- Ti(0001) (P63/mmc)/HfO2(110) (Fm-3m) contact: r2SCAN+rVV10 with HSE06 band edges (remark: this method failed a lab check: a barrier's change between two metals on one substrate) n-type barrier height 0.783 eV, p-type barrier height 4.65 eV
- P21/c MoO2(010) on Fm-3m NaBr(100): r2SCAN+rVV10 with HSE06 band edges (remark: this method failed a lab check: a barrier's change between two metals on one substrate) n-type barrier height 3.39 eV, p-type barrier height 1.95 eV
- Ni(111) on CaMoO4(001) (scheelite structure): r2SCAN+rVV10 with HSE06 band edges n-type barrier height 0.677 eV
- Sb2Te3 monolayer/NiTe2: r2SCAN+rVV10 with HSE06 band edges (remark: this method failed a lab check: a barrier's change between two contacts, against spectra) n-type barrier height 0.0687 eV, p-type barrier height 0.665 eV
- TiAl(110) (P4/mmm)/SrO(100) (Fm-3m) contact: r2SCAN+rVV10 with HSE06 band edges (remark: this method failed a lab check: a barrier's change between two metals on one substrate) n-type barrier height 0.724 eV, p-type barrier height 4.05 eV
- CuAlO2(01−12)–Ni(111) interface: r2SCAN+rVV10 with HSE06 band edges n-type barrier height 1.86 eV
- Ti3SiC2(0001) (P63/mmc)/BaPdS2(110) (Cmcm) contact: r2SCAN+rVV10 with HSE06 band edges (remark: this method failed a lab check: a barrier's change between two metals on one substrate) n-type barrier height 0.0619 eV, p-type barrier height 1.14 eV
- I41/amd Sn(101) on Ia-3 Dy2O3(110): r2SCAN+rVV10 with HSE06 band edges (remark: this method failed a lab check: a barrier's change between two metals on one substrate; 4f levels left out) n-type barrier height 1.68 eV, p-type barrier height 3.81 eV
- Ti/InGaAs2(110) stack: r2SCAN with HSE06 band edges (remark: this method failed a lab check: a barrier's change between two contacts on one III–V crystal; this method failed a lab check: a barrier's change between two nitrides or other such compounds on Si or Ge) n-type barrier height -0.234 eV, p-type barrier height 0.753 eV
- amorphous Nb0.7Ti0.3O2.35 on 4H-SiC: r2SCAN with hybrid band edges (remark: a learned potential made the glass; this method failed a lab check: barrier for electrons) conduction band lineup (insulator measured from the semiconductor) -0.207 eV
- Ho(10-11) (P63/mmc)/KBr(110) (Fm-3m) contact: r2SCAN+rVV10 with HSE06 band edges (remark: this method failed a lab check: a barrier's change between two metals on one substrate; 4f levels left out) n-type barrier height 0.838 eV, p-type barrier height 4.68 eV
- ScGe2(010) (Cmcm)/Sr3Ti2O7(001) (I4/mmm) contact: r2SCAN+rVV10 with HSE06 band edges (remark: this method failed a lab check: a barrier's change between two metals on one substrate) n-type barrier height 0.0585 eV, p-type barrier height 3.39 eV
- TbZn(111) (Pm-3m)/SnS2(0001) (P-3m1) contact: r2SCAN+rVV10 with HSE06 band edges (remark: this method failed a lab check: a barrier's change between two metals on one substrate; 4f levels left out) n-type barrier height 0.208 eV, p-type barrier height 2.08 eV
- K/Ge(110) stack: r2SCAN with HSE06 band edges n-type barrier height 0.652 eV, p-type barrier height 0.000242 eV
- Ag(100) (Fm-3m)/HfPdSn(100) (F-43m) contact: r2SCAN+rVV10 with HSE06 band edges (remark: this method failed a lab check: a barrier's change between two metals on one substrate) n-type barrier height 0.136 eV, p-type barrier height 0.445 eV
- Na(110) (Im-3m)/YTaO4(001) (P2/c) contact: r2SCAN+rVV10 with HSE06 band edges (remark: this method failed a lab check: a barrier's change between two metals on one substrate) n-type barrier height 0.338 eV, p-type barrier height 5.29 eV
- NbN(10-10) (P-6m2)/Lu2O3(110) (Ia-3) contact: r2SCAN+rVV10 with HSE06 band edges (remark: this method failed a lab check: a barrier's change between two metals on one substrate) n-type barrier height 2.27 eV, p-type barrier height 3.44 eV
- TiAl/AlSb(001) stack: r2SCAN with HSE06 band edges (remark: this method failed a lab check: a barrier's change between two contacts on one III–V crystal; this method failed a lab check: a barrier's change between two nitrides or other such compounds on Si or Ge) n-type barrier height 0.988 eV, p-type barrier height 0.583 eV
- NbAs(103) (I41md)/TeO2(110) (P41212) contact, coincidence cell 3: r2SCAN+rVV10 with HSE06 band edges (remark: this method failed a lab check: a barrier's change between two metals on one substrate) n-type barrier height 1.90 eV, p-type barrier height 2.22 eV
- Ag(110) (Fm-3m)/SrGd2O4(001) (Pnma) contact: r2SCAN+rVV10 with HSE06 band edges (remark: this method failed a lab check: a barrier's change between two metals on one substrate; 4f levels left out) n-type barrier height 2.18 eV, p-type barrier height 2.91 eV
- Pm-3m RuAl(100) on F-43m GaP(110): r2SCAN+rVV10 with HSE06 band edges (remark: this method failed a lab check: a barrier's change between two metals on one substrate) n-type barrier height 1.75 eV, p-type barrier height 0.460 eV
- CoSi2/ZnSe(001) stack: r2SCAN with HSE06 band edges (remark: this method failed a lab check: a barrier's change between two contacts on one III–V crystal; this method failed a lab check: a barrier's change between two nitrides or other such compounds on Si or Ge) n-type barrier height 1.09 eV, p-type barrier height 1.20 eV
- PdTe2(0001) (P-3m1)/PtS(101) (P42/mmc) contact: r2SCAN+rVV10 with HSE06 band edges (remark: this method failed a lab check: a barrier's change between two metals on one substrate) n-type barrier height 0.827 eV, p-type barrier height 0.739 eV
- C2/m CuAl(001) on Cmcm SnSe(010): r2SCAN+rVV10 with HSE06 band edges (remark: this method failed a lab check: a barrier's change between two metals on one substrate) n-type barrier height 0.0309 eV, p-type barrier height 0.459 eV